First-principles data

At the PBEsol level, Sc2AsO (R-3m, no. 166) shows an elastic stiffness coefficient c13 of 89.87 GPa, an elastic stiffness coefficient c33 of 213.7 GPa, an elastic stiffness coefficient c44 of 96.47 GPa, a ħω_p (directional average) of 3.930 eV, a ħω_p,ab of 4.034 eV and an ω_p ∥ c of 3.713 eV.
At the PBEsol level, ordered ZnGe0.5Si0.5N2 (I-42m, no. 121) shows an elastic stiffness coefficient c13 of 150.6 GPa, an elastic stiffness coefficient c33 of 296.6 GPa, an elastic stiffness coefficient c44 of 139.9 GPa, a ν (Hill average) of 0.274, a longitudinal wave velocity of the polycrystalline aggregate of 7.851 km s⁻¹ and a shear sound speed (polycrystalline) of 4.383 km s⁻¹.
At the HSE06 level, HfPdAl2 (P4/mmm, no. 123) shows an elastic stiffness coefficient c13 of 96.25 GPa, an elastic stiffness coefficient c33 of 189.4 GPa, an elastic stiffness coefficient c44 of 92.61 GPa, a ν (Hill average) of 0.277, a longitudinal wave velocity of the polycrystalline aggregate of 5.180 km s⁻¹ and a shear sound speed (polycrystalline) of 2.876 km s⁻¹.
According to rVV10, Pb2TeBr2 (R-3m, no. 166) has an elastic stiffness coefficient c13 of 18.03 GPa, an elastic stiffness coefficient c33 of 27.60 GPa, an elastic stiffness coefficient c44 of 14.05 GPa and a ν (Hill average) of 0.294.
At the PBEsol level, Cs2TeCl4Br2 (I4/mmm, no. 139) shows an elastic stiffness coefficient c13 of 7.86 GPa, an elastic stiffness coefficient c33 of 16.44 GPa, an elastic stiffness coefficient c44 of 7.27 GPa, a ν (Hill average) of 0.262, a longitudinal wave velocity of the polycrystalline aggregate of 2.221 km s⁻¹ and a shear sound speed (polycrystalline) of 1.261 km s⁻¹.
According to LDA, PbSiS4 (I-4, no. 82) (remark: doubtful: it relaxed to a cell whose proportions differ from the given one's by over 8%) has an elastic stiffness coefficient c13 of 25.63 GPa, an elastic stiffness coefficient c33 of 43.89 GPa, an elastic stiffness coefficient c44 of 22.53 GPa, a ν (Hill average) of 0.268, a longitudinal wave velocity of the polycrystalline aggregate of 3.026 km s⁻¹ and a shear sound speed (polycrystalline) of 1.702 km s⁻¹.
At the PBEsol level, Zn3Al (I4/mmm, no. 139) shows an elastic stiffness coefficient c13 of 49.45 GPa, an elastic stiffness coefficient c33 of 157.3 GPa, an elastic stiffness coefficient c44 of 4.24 GPa, a ħω_p (directional average) of 11.77 eV, a ħω_p,ab of 11.93 eV and an ω_p ∥ c of 11.45 eV.
According to PBEsol, BaAu (P6_3/mmc, no. 194) has an elastic stiffness coefficient c13 of 25.38 GPa, an elastic stiffness coefficient c33 of 83.26 GPa, an elastic stiffness coefficient c44 of 14.12 GPa, a ħω_p (directional average) of 3.842 eV, a ħω_p,ab of 2.933 eV and an ω_p ∥ c of 5.203 eV.
According to r2SCAN, Co2WAl (P4/mmm, no. 123) has an elastic stiffness coefficient c13 of 163.7 GPa, an elastic stiffness coefficient c33 of 390.0 GPa, an elastic stiffness coefficient c44 of 187.3 GPa, a ν (Hill average) of 0.246, a longitudinal wave velocity of the polycrystalline aggregate of 6.334 km s⁻¹ and a shear sound speed (polycrystalline) of 3.676 km s⁻¹.
At the PBEsol level, AuInS2 (P42/m) shows an elastic stiffness coefficient c13 of 5.03 GPa, an elastic stiffness coefficient c33 of 58.58 GPa, an elastic stiffness coefficient c44 of 3.00 GPa, a ν (Hill average) of 0.261, a longitudinal wave velocity of the polycrystalline aggregate of 1.721 km s⁻¹ and a shear sound speed (polycrystalline) of 0.979 km s⁻¹.
At the HISS level, ordered LiAl0.5In0.5Se2 (I-4, no. 82) shows an elastic stiffness coefficient c13 of 34.10 GPa, an elastic stiffness coefficient c33 of 56.55 GPa, an elastic stiffness coefficient c44 of 27.66 GPa, a ν (Hill average) of 0.297, a longitudinal wave velocity of the polycrystalline aggregate of 3.983 km s⁻¹ and a shear sound speed (polycrystalline) of 2.141 km s⁻¹.
At the PBEsol level, BaCuIn (P-6m2, no. 187) shows an elastic stiffness coefficient c13 of 28.65 GPa, an elastic stiffness coefficient c33 of 38.30 GPa, an elastic stiffness coefficient c44 of 15.43 GPa, a ħω_p (directional average) of 4.639 eV, a ħω_p,ab of 4.774 eV and an ω_p ∥ c of 4.357 eV.
At the PBEsol level, AuCuZn (P3m1) shows an elastic stiffness coefficient c13 of 102.0 GPa, an elastic stiffness coefficient c33 of 247.2 GPa, an elastic stiffness coefficient c44 of 32.21 GPa, a ħω_p (directional average) of 8.237 eV, a ħω_p,ab of 8.525 eV and an ω_p ∥ c of 7.628 eV.
According to PBEsol, ordered AlP0.2Sb0.8 (I-4, no. 82) has an elastic stiffness coefficient c13 of 44.61 GPa, an elastic stiffness coefficient c33 of 88.41 GPa, an elastic stiffness coefficient c44 of 40.46 GPa, a ν (Hill average) of 0.273, a calculated Vickers hardness (empirical relation) of 4.769 GPa and a longitudinal wave velocity of the polycrystalline aggregate of 5.035 km s⁻¹.
At the PBEsol level, Rb2TeCl4I2 (I4/m, no. 87) shows an elastic stiffness coefficient c13 of 6.75 GPa, an elastic stiffness coefficient c33 of 14.68 GPa, an elastic stiffness coefficient c44 of 4.86 GPa, a ν (Hill average) of 0.289, a longitudinal wave velocity of the polycrystalline aggregate of 1.975 km s⁻¹ and a shear sound speed (polycrystalline) of 1.076 km s⁻¹.
According to PBEsol, Zn7Se5Te2 (R3m, no. 160) has an elastic stiffness coefficient c13 of 35.35 GPa, an elastic stiffness coefficient c33 of 110.0 GPa, an elastic stiffness coefficient c44 of 23.46 GPa, a ν (Hill average) of 0.303, a longitudinal wave velocity of the polycrystalline aggregate of 4.174 km s⁻¹ and a shear sound speed (polycrystalline) of 2.220 km s⁻¹.